Simulation summary

At the HSE06 level, B1 lanthanum monoselenide shows a calculated E$_g$ of 0.00 eV. When LaSe (Fm-3m) is measured, the band gap is 0 eV (NaCl type, a metal, no gap).
According to PET-OMat-S (machine-learned potential), BKP$_2$Rb$_2$ (I4/mmm) has an atomic volume of 36.8 Å^3/atom.
According to PET-MAD-S 1.6 (machine-learned potential), TaVPd2 (P4mm) has a C44 of 93.73 GPa and an isotropic Poisson ratio (VRH) of 0.368.
At the PBEsol level, LuN$_4$Sc$_3$ (P$\bar{6}$m2) shows a C33 of 373.8 GPa, a C44 of 127.7 GPa and an isotropic Poisson ratio (VRH) of 0.319.
At the HSE06 level, Ag4SrAs2 (R-3m) shows a calculated E$_g$ of 0.00 eV.
At the PBEsol level, CuRh$_2$Y$_2$ (Immm) shows a Θ$_D$ (elastic) of 270.9 K.
At the HISS level, La2Ru2SiGe (Imma) shows a density of electronic states g(E) within roughly 0.4 eV on either side of the Fermi level of 0.549 states/eV per atom and a ΔH$_{mix}$ relative to LaRuGe (P4/nmm) and LaRuSi (P4/nmm) of -0.613 meV atom⁻¹.
At the PET-OMAD-S (machine-learned potential) level, Al3P2As (Imm2) shows an incompressibility of 78 GPa.